{"formula": "amorphous oxide with a metal composition of In:Ga:Zn = 1:1:2", "case": "In atom (bonded to 6 O; 3.52 Å from the defect) at an O vacancy holding one H (charge -1; as H on metal; the missing O was bonded to 2 Ga and 1 Zn; nearest metals Ga at 1.6 Å, Zn at 2.0 Å, In at 3.0 Å, Zn at 3.2 Å and Zn at 3.4 Å)", "xc": "HSE06 on r2SCAN geometries", "remark": "such values missed their lab check, which had only other elements; a learned potential made the glass; it may ionize in a larger cell; metals trap two of the electrons, and in HSE06 such forms are almost never as stable as charge +1; includes a lasting rearrangement of the glass", "¹¹⁵In nuclear quadrupole coupling constant (C_Q) [MHz]": 204}
{"formula": "SiH(NMe2)3 adsorbed on bare Si(100), with buckled dimers (p(2×2))", "case": "coverage 0.85 per nm², intact", "xc": "ωB97M-V//r2SCAN+rVV10", "remark": "the same calculation in r2SCAN+rVV10 missed its lab check; at best metastable, as a reacted form is lower in r2SCAN+rVV10", "ΔE_ads (negative means binding) [eV]": -2.51}
{"formula": "amorphous indium zinc oxide with an atomic In:Zn ratio of 1:3", "case": "Zn atom (bonded to 4 O; 2.45 Å from the defect) at an O vacancy holding two H (charge +2; as one H on metal and a hydroxyl; the missing O was bonded to 3 In and 1 Zn; nearest metals Zn at 2.1 Å, In at 2.1 Å, In at 2.2 Å, In at 2.7 Å and Zn at 2.8 Å)", "xc": "DFT-r2SCAN", "remark": "not checked against measurements; a learned potential made the glass; without the cell's charged background, about 0.2 eV higher per unit of positive charge; with the core hole its sign may differ", "initial-state Zn 1s core-level shift (CLS) from the mean Zn binding energy in the defect-free film [eV]": -0.07, "Zn 1s binding energy shift without final-state effects, relative to the same atom in the absence of the defect [eV]": 0.17}
{"formula": "Si-terminated bare CoSi2(111) surface (outermost trilayer Si-Co-Si)", "case": "surface Si atom (bonded to 3 Co and Si, and to C of the adsorbate; level with the adsorbate-free surface's top heavy atom) beside intact adsorbed MgCp2, θ = 0.91 nm⁻²", "xc": "r2SCAN on r2SCAN+rVV10 geometries", "remark": "partly dissociated, with a bond stretched by over 18%", "ground-state partial charge on Si from Bader analysis [e]": 0.71, "Bader charge of Si with the core hole (hole charge included) [e]": -0.23}
{"formula": "Br atom transfer from adsorbed AlH(CH3)2Br to the Al-terminated Al3Ta(110) surface, leaving AlH(CH3)2*", "xc": "rev-vdW-DF2", "remark": "this method puts whole depositions too far uphill", "reaction energy relative to isolated adsorbed species, without coadsorbate interactions [eV]": -0.27}
{"formula": "bare (010) surface of NiSi (space group Pnma, b < a and b < c)", "case": "Cl atom (in Cl2Ga; bonded to Ga, and to Ni of the surface) of reacted GaCl3 (split into Cl2Ga (on Ni and Si) and Cl (on Si)), θ = 0.89 nm⁻²", "xc": "r2SCAN+rVV10", "remark": "the thin slab distorts; the surface is metastable, as it has a lower form; other products may be lower", "Cl-Ga bond distance [Å]": 2.36, "chlorine–nickel bond distance to the surface [Å]": 2.32, "Δz above the uppermost heavy atom of the adsorbate-free surface [Å]": 2.2}
{"formula": "the gas-phase dissociative electron attachment e⁻ + GeHFCl → GeFCl⁻ + H", "xc": "CCSD(T)//ωB97X-D3(BJ)", "remark": "not checked against measurements", "thermodynamic threshold energy at 0 K [eV]": 0.06}
{"formula": "a free-standing (100) film of 6 cation layers cut from monoclinic (P21/c) HfO2", "case": "2×1 cell, bare", "xc": "r2SCAN+rVV10", "remark": "not checked against measurements", "layer-averaged cation Bader charge (cation layer 1 from the surface, mean of top and bottom) [e]": 2.57, "layer-averaged cation Bader charge (cation layer 2 from the surface, mean of top and bottom) [e]": 2.64, "layer-averaged cation Bader charge (cation layer 3 from the surface, mean of top and bottom) [e]": 2.65}
{"formula": "rutile SnO2", "sg": "P4_2/mnm", "case": "Mg replacing Sn, charge 0, spin 1, about C2v symmetry, nucleus: Sn with 6 O at 2.01 to 2.08 Å, 4.68 Å from the atom with the most spin, mean of 2 alike", "xc": "DFT-HSE06", "local spin population from Voronoi analysis [electrons]": 0.000}
{"formula": "the gas-phase reaction ZrCl3(NHiPr) → ZrHCl3 + HN=CMe2", "xc": "PBE0-D3(BJ)", "size of the imaginary frequency along the reaction coordinate at the transition state [cm^-1]": 189, "C-H distance of the breaking bond at the TS [Å]": 1.982, "Zr-N distance of the breaking bond at the TS [Å]": 2.263, "dTS(Zr-H), forming bond [Å]": 1.871}
{"formula": "gaseous MoCp(CO)2(NO)⁺", "case": "doublet, cation of: dicarbonyl(cyclopentadienyl)(nitrosyl)molybdenum", "xc": "ωB97X-D3(BJ)", "min. Mo-C distance (centre to ligand) [Å]": 2.111, "largest Mo–C separation between centre and ligand [Å]": 2.355, "Mo–N distance [Å]": 1.804, "angle C-Mo-C [deg]": 97, "C–Mo–Cp bond angle [deg]": 122, "C-Mo-N bond angle (min.) [deg]": 91}
{"formula": "β-Si3N4(0001) with 6.0 OH and 6.0 NH per nm²", "case": "reaction O-[C3H9Si]* + MoO2Cl2 → O-MoOCl2(O[C3H9Si])* at a full inhibitor layer of (dimethylamino)trimethylsilane (bound by SiMe3(NMe2) + H* → SiC3H9* + C2H7N; 2.0 per nm²), less one molecule per cell,, 1.50 nm² cell", "xc": "rev-vdW-DF2//r2SCAN+rVV10", "remark": "not checked against measurements; an unconfirmed saddle; the slab has a lower form", "TS energy relative to separated reactants [eV]": 1.97, "barrier height measured from the adsorbed state [eV]": 2.50}
{"formula": "Ru", "sg": "P6_3/mmc", "case": "interstitial C at the basal ⟨a⟩ edge dislocation, dislocation with 1/3⟨11-20⟩ Burgers vector on the (0001) slip plane, line parallel to ⟨1-100⟩, supercell length 9.3 Å per defect along the line", "xc": "r2SCAN on PBEsol geometries", "remark": "this method missed its lab check in other metals", "defect–dislocation interaction energy, with attraction counted as positive [eV]": 1.81}
{"formula": "pair of neutral He and I atoms in vacuum", "case": "most stable electronic state found, E = 0 for the dissociated atoms", "xc": "scalar-relativistic r2SCAN", "remark": "not checked against measurements", "pair potential V(r) at r = 0.1 Å [eV]": 7090.7, "pair potential V(r) at r = 0.125 Å [eV]": 4906.0, "pair potential V(r) at r = 0.15 Å [eV]": 3590.2, "pair potential V(r) at r = 0.2 Å [eV]": 2148.8, "pair potential V(r) at r = 0.25 Å [eV]": 1384.0, "pair potential V(r) at r = 0.3 Å [eV]": 925.7}
{"formula": "N at the Σ11 (113)[1-10] STGB of Cu (fcc)", "case": "interstitial solute, areal density 1.18 nm⁻²", "xc": "PBEsol + Landauer transport", "remark": "the same calculation in r2SCAN missed its lab check on pure metals' clean boundaries; may not be converged", "added area-specific resistance vs. the undoped boundary [fΩ m²]": 0.155, "RA product [fΩ m²]": 0.220, "mean electron reflection probability [%]": 20.0, "Landauer conductance per unit area [×10¹⁵ S/m²]": 0.9089}
{"formula": "single Si_Al defect 2.3 Å beneath the Al-terminated (001) surface of θ-CuAl2", "xc": "BEEF-vdW on rescaled rev-vdW-DF2 geometries", "remark": "the same calculation in rev-vdW-DF2 missed its lab check on pure metals", "Si_Al defect formation energy with chemical potentials from solid Si and solid Al [eV]": 0.56, "E_segr from a like site at 4.7 Å depth to this site (negative if exothermic) [eV]": 0.01}
{"formula": "carbon-doped Hf0.5Zr0.5O2 in the polar Pca2_1 phase, C on 3.12% of cation sites", "case": "relaxed lattice parameters and positions (zero stress), one Zr16Hf15CO64 SQS, no configurational averaging", "xc": "DFT-r2SCAN", "remark": "not checked against measurements", "B_VRH [GPa]": 204, "shear modulus (Voigt–Reuss–Hill average) [GPa]": 104}
{"formula": "free-standing (0001) film of 4 cation layers cut from hexagonal (P-3m1) La2O3", "case": "indexed using lattice parameters 3.9, 3.9 and 6.1 Å, 2×2 simulation cell, 7 H2O per 53 Å² added to each of the two surfaces", "xc": "one-shot HSE06 on r2SCAN+rVV10 orbitals and geometries", "remark": "not checked against measurements; the film left that phase as it relaxed, and what it became depends on the search; the phase may yet survive in DFT", "surface excess energy per unit area relative to the parent crystal and gaseous H2O at 0 K, averaged over both sides [J/m^2]": -1.211, "energy relative to the bulk hexagonal (P-3m1) phase and free H2O at 0 K [meV per cation]": -504.6}
{"formula": "Si2ON2", "sg": "Cmc21", "case": "Ce on Si's site", "xc": "DFT-r2SCAN", "nearest-neighbour Ce–O distance, charge state +1 [Å]": 2.00, "magnitude of the Ce displacement from its lattice site for defect charge +1 [Å]": 1.07, "nearest-neighbour Ce–O distance, charge state 0 [Å]": 2.06, "magnitude of the Ce displacement from its lattice site for defect charge 0 [Å]": 0.73, "nearest-neighbour Ce–O distance, charge state -1 [Å]": 2.14, "magnitude of the Ce displacement from its lattice site for defect charge -1 [Å]": 0.86}
{"formula": "dissociation of adsorbed Ti(NH)F2 into adsorbed Ti(NH)F and F on the N/Ti-terminated TiN(100) surface", "xc": "RPBE//rev-vdW-DF2", "transition-state energy relative to the adsorbed reactant [eV]": 1.66}
{"formula": "rutile-structured TiO2", "case": "(100)-oriented film, in-plane lattice fixed to that of WO2, space group C2, axes as in undistorted rutile", "xc": "DFT-PBEsol", "remark": "not checked against measurements", "lattice constant a [Å]": 4.561, "cell parameter along the b axis [Å]": 4.890, "lattice constant c [Å]": 2.769, "volume per f.u. [Å3]": 30.87, "max. cell-angle deviation from 90° [deg]": 0.2}
{"formula": "gaseous n-C3F7I", "case": "name: heptafluoro-1-iodopropane", "xc": "ωB97M-V//ωB97X-D3(BJ)", "contribution of iodine 5p atomic orbitals to the molecular orbital holding the excess electron in the relaxed anion [%]": 61, "contribution of carbon 2p atomic orbitals to the molecular orbital holding the excess electron in the relaxed anion [%]": 20, "contribution of carbon 2s atomic orbitals to the molecular orbital holding the excess electron in the relaxed anion [%]": 9, "contribution of fluorine 2p atomic orbitals to the molecular orbital holding the excess electron in the relaxed anion [%]": 6, "excess-electron orbital RMS radius (optimised anion) [Å]": 2.0}
{"formula": "OH-terminated amorphous Ta2O5 (4.7 OH nm⁻²)", "case": "reaction O-H* + Hf(MeCp)2Me(OMe) → O-Hf(MeCp)2(OMe)* + CH4 (Hf(MeCp)2Me(OMe) = methoxo(methyl)bis(methylcyclopentadienyl)hafnium), A = 1.27 nm² per cell", "xc": "rev-vdW-DF2//r2SCAN+rVV10", "remark": "r2SCAN+rVV10 missed its lab check on barriers; one patch of a glass that a learned potential made; the slab has a lower form", "TS energy relative to separated reactants [eV]": -1.12}
{"formula": "gaseous SiH2(NH2)", "case": "name: amidodihydridosilicon", "xc": "binary-encounter-Bethe (BEB) theory on Hartree-Fock orbitals with an ωB97M-V threshold", "remark": "not checked against measurements", "σ_max (total electron-impact ionization) [Å²]": 6.82, "incident electron energy at maximum ionization cross section [eV]": 65}